| Compound | Space group | Case | Theory | Remark | Result | measured |
|---|---|---|---|---|---|---|
| BaHfPSb | Cm | - | DFT-PBEsol | - | bulk modulus 62 GPa | - |
| Fr4CuBr3 | Cmmm | - | DFT-PBEsol | - | volume 48.9 Å³ per atom | - |
| B3 BeSe | - | P = 5 GPa | DFT-PBEsol | - | volume 15.9 Å³ per atom | - |
| SrCaZrPbO6 | R3 | +0.8% uniaxial strain along [1-100] | HSEsol+SOC | - | calculated band gap Eg 3.85 eV | - |
| yttrium copper silicide (YCuSi) | P4/nmm | - | hybrid DFT (HSE06) | - | softest optical mode frequency at q = 0 (negative if unstable) 123.9 1/cm | - |
| CuHg2InTe4 | Cm | +1.2% biaxial strain in the (010) plane | DFT (r2SCAN) | - | energy relative to the unstrained structure 2.151 meV per atom; average in-plane stress (tensile positive) 0.873 GPa | - |
| Lu2RhNi intermetallic | P4/mmm | - | PET-OMat-S (machine-learned potential) | - | E_form -0.73 eV atom⁻¹ | - |
| VCr3B2 | Fmm2 | +1.6% uniaxial strain along [001] | PET-OMat-S (machine-learned potential) | without LO-TO splitting | highest-frequency Γ mode without LO–TO splitting 639 1/cm | - |
| Au3Al2RhS6 | C2/m | - | DFT (r2SCAN) | - | mean interatomic distance between rhodium and its 6 nearest neighbouring atoms 2.368 Å; mean interatomic distance between aluminum and its 6 nearest neighbouring atoms 2.400 Å | - |
| B6C | R-3m | - | DFT (LDA) | - | average DOS within approximately ±0.4 eV of the Fermi level 0.162 states/eV per atom | - |
| BGaP2 | P-4m2 | +1.6% axial strain in the [100] direction | DFT (r2SCAN) | - | volume 15.8 Å³ per atom | - |
| Mn4Pd3Ni intermetallic | P4/mmm | - | hybrid DFT (HSE06) | - | volume 14.9 Å³ per atom | - |
| V4WCr intermetallic | P4/mmm | - | SevenNet-l3i5 (machine-learned potential) | doubtful: the cell is unstable against strain in DFT | single-crystal elastic constant C44 48.20 GPa; Poisson's ratio from the Hill-averaged bulk and shear moduli 0.397; polycrystalline longitudinal sound velocity 5.853 km s⁻¹; aggregate shear-wave velocity VS 2.419 km s⁻¹; Debye temperature from elastic constants 343.0 K | - |
| La2Rh3Au intermetallic | R-3m | - | PBEsol+DMFT | - | long-time d-shell moment in the paramagnet (maximum over sites) 0.074 μB; maximum equal-time d-shell moment 1.227 μB; QP mass enhancement 1.110 | - |
| strontium tin arsenide (SrSnAs) | Cmcm | - | optB86b-vdW | - | calculated band gap Eg 0.00 eV | - |
| calcium zinc silicide (CaZnSi) | Imma | at the lattice parameters of CaAlSi | SG4 | - | average DOS within approximately ±0.2 eV of the Fermi level 0.364 states/eV per atom | - |
| barium strontium sulfide (BaSr2S3) | Immm | - | MS1 | - | volume 31.5 Å³ per atom | - |
| AcO6ScSe | P312 | - | DFT-PBEsol | - | ε(0) 16.2 | - |
| Co2HfGa intermetallic | P4/mmm | +1.5% (001) biaxial strain | hybrid DFT (HSE06) | without LO-TO splitting | highest-frequency Γ mode without LO–TO splitting 232 1/cm | - |
| titanium vanadium carbide (TiV5C3) | R3 | - | SevenNet-0 (machine-learned potential) | doubtful: the cell is unstable against strain in DFT | bulk modulus 166 GPa | - |
| vanadium iron antimonide (VFeSb) | P63/mmc | +3% uniaxial deformation along [1-100], cell otherwise fixed | hybrid DFT (HSE06) | - | calculated band gap Eg 0.00 eV | - |
| ordered AlP0.5Sb0.5 | R3m | - | MACE-MPA-0+D3(BJ) (machine-learned potential) | without LO-TO splitting | highest-frequency Γ mode without LO–TO splitting 432 1/cm | - |
| B1 GaN | - | (111) in-plane biaxial strain of -3%, no out-of-plane cell relaxation | hybrid DFT (HSE06) | - | calculated band gap Eg 2.30 eV | unstrained GaN (hexagonal): band gap = 3.4 eV (298 K, direct, approximate) |
| ZrS | P4/nmm | -0.8% biaxial strain in the (110) plane | hybrid DFT (HSE06) | - | average DOS within approximately ±0.2 eV of the Fermi level 0.539 states/eV per atom | - |
| HfNbRuZn | I4/mmm | - | DFT (LDA) | - | volume 15.8 Å³ per atom | - |
| aluminum hafnium tantalum oxide (AlHfTaO6) | P42nm | at the lattice parameters of ScHfTaO6 | r²SCAN+D3(BJ)-ATM | without LO-TO splitting | highest-frequency Γ mode without LO–TO splitting 766 1/cm | - |
| Mg3ZnSe4 | Amm2 | - | DFT (r2SCAN) | - | volume 26.5 Å³ per atom | - |
| strontium silver copper germanide (SrAgCuGe2) | I-4m2 | - | DFT-PBEsol | - | average DOS within approximately ±0.2 eV of the Fermi level 0.312 states/eV per atom; isotropic shear modulus μ (Hill approximation) 39.06 GPa; isotropic Young's modulus in the Voigt–Reuss–Hill (VRH) scheme 100.3 GPa; single-crystal elastic constant C11 137.5 GPa; single-crystal elastic constant C12 28.76 GPa; single-crystal elastic constant C13 57.95 GPa | - |
| BiSbSc2 | P63/mmc | P = 2 GPa | hybrid DFT (HSE06) | - | calculated band gap Eg 0.00 eV | - |
| cobalt platinum tungsten phosphide (CoPtW2P4) | P-3m1 | at the lattice parameters of CoNiW2P4 | DFT-PBEsol | - | average DOS within approximately ±0.2 eV of the Fermi level 0.284 states/eV per atom | - |
| potassium magnesium thallium fluoride (KMgTlF4) | I4mm | - | DFT (r2SCAN) | without LO-TO splitting | highest-frequency Γ mode without LO–TO splitting 465 1/cm | - |
| orthorhombic Ba2In2O5 | - | +2.4% uniaxial deformation along [100], cell otherwise fixed | DFT-PBEsol | - | softest optical mode frequency at q = 0 (negative if unstable) 74.84 1/cm | - |